Computed values

r2SCAN+rVV10 gives RuOs2P12 (#2) (remark: doubtful) a hole mass (harmonic mean over directions) of 0.561 m_e.